formula  space group  theory  remark  result
calcium disilicide  R3̄m, rhombohedral  PBEsol + defect scattering theory  not checked against measurements  residual resistivity per at.% of excess Ca (dilute limit, with Si vacancy as the compensating defect, at the 6c Si site whose nearest neighbor is Si at 2.38 Å) 200 μΩ cm
Al₄Ca  I4/mmm, tetragonal  RPBE + defect scattering theory  not checked against measurements; a host atom left its site as it relaxed  residual resistivity per at.% of excess Ca (dilute limit, with Al vacancy as the compensating defect, at the 4d Al site) 99.0 μΩ cm